First-principles data

Pd4AuZn5(110) slab [No. 123], 4.1-Å-thick slab / HSE06 (remark: doubtful: it includes the strain energy of another functional's geometry) / specific surface energy 1.24 J/m^2